Formula, Space group, Case, Theory, Remark, Result
Mg2InN, -, "(11-20) slab, thickness t ≈ 8 Å (ordered-cell indices)", HSE, doubtful, density of electronic states g(E) within roughly 0.2 eV on either side of the Fermi level 0.189 states/eV per atom
CrSi, P4/nmm, -, SCAN+rVV10, -, density of electronic states g(E) within roughly 0.2 eV on either side of the Fermi level 0.340 states/eV per atom; average band velocity magnitude at EF 3.480 10⁵ m/s